Computed values

1. [SnF2(OH)]− in water, TPY-3 geometry, singlet spin state: B3LYP-D4/C-PCM with no outer waters O-H bond distance (most positive H) 0.970 Å, zero-point energy 37.9 kJ mol⁻¹, CN(Sn) 3
2. aqueous H3PO2, singlet, protonated at O; ligand, in any protonation state: hypophosphite: B3LYP-D4/C-PCM with no outer waters O-H bond distance (most positive H) 0.975 Å, zero-point energy 97.7 kJ mol⁻¹